Simulation summary

Experimentally, Si (Fd-3m) has a surface energy of 1.24 J/m². Within PBEsol, β-tin silicon(001) (d_slab = 4.6 Å) is found to have a surface energy σ of 1.1 J m⁻².
Within PBEsol, monoclinic ordered Sc0.6Al0.4N (C2/m) is found to have a formation energy of -1.7 eV atom⁻¹.
Within PBE, monoclinic InGaS3(010) (Cc) (d_slab = 13.3 Å) is found to have an ionization potential of 6.0 eV.
Within PBE, tetragonal BST50 (I4mm) is found to have a crystallographic density D_x of 5.398 g/cm3, a mean nearest-neighbour distance of 2.082 Å, a lattice parameter along the a axis of 5.607 Å, a c of 8.155 Å, an average nearest-neighbor distance around Ba (CN = 12) of 2.832 Å and an average nearest-neighbor distance around Sr (CN = 12) of 2.834 Å.
A thin (110)-oriented layer of iron platinum (approx. thickness: 11 Å, orientation: {100} (parent cubic basis), substitution: Mn for outermost Fe) was studied in PBEsol, where its net spin moment equals 1.8 μ_B/atom.
V_{Ge}^× in monoclinic Pt3PdGeSi3 (Pm) (32-atom supercell, referenced to the pure elements) was studied in PBEsol, where its E_form equals 0.9 eV.
V_{Ni}^× (next to 2 Co, 2 Fe and 8 Ni) in tetragonal FeCoNi6 (P4/mmm) (32-atom host supercell) was studied in PBEsol, where its average nearest-neighbor outward relaxation at the defect site equals -0.029 Å and its maximum change in position of a host atom equals 0.072 Å.
V_{Si}^× (next to 3 Ge and 1 Si) in trigonal ordered Si0.5Ge0.375Sn0.125 (P3m1) (32-atom host supercell) was studied in LAK, where its density of states within about 0.4 eV of the Fermi energy equals 0.136 states/eV per atom.
A neutral Pb vacancy in PbS2 (I4/mcm) (24-atom cell, S-rich) was studied in RPBE (remark: doubtful: it includes the strain energy of another functional's geometry), where its E_form equals 0.5 eV.
W_{Ta} in orthorhombic tantala (Pbam) (1-in-8 replacement) was studied in r²SCAN (remark: doubtful: it includes the strain energy of another functional's geometry), where its substitution energy E_sub equals 3.9 eV.
A neutral O interstitial in HfZr2SiO8 (I-4) (24-atom cell) was studied in PBEsol, where its calculated widest band gap in the vicinity of the Fermi level equals 4.015 eV and its calculated energy separation between the highest filled and lowest empty states equals 4.015 eV.
rhombohedral GaSbP6(11-20) (R3m) (d_slab = 18.2 Å) was studied in PBEsol, where its surface energy σ equals 0.4 J m⁻².